Calculations on fluorine interstitial at the Si-core 90-degree Shockley partial in SiC (#216) (Burgers vector 1/6⟨112⟩, line along ⟨110⟩, glide plane (111), core structure: glide set, with the double-period reconstruction, one defect per 12.3 Å of line) with r²SCAN (remark: this method missed its lab check in Si) yield a binding energy to the dislocation (positive if they attract, charge +1) of 4.25 eV and a binding energy to the dislocation (positive if they attract, charge -1) of 2.36 eV.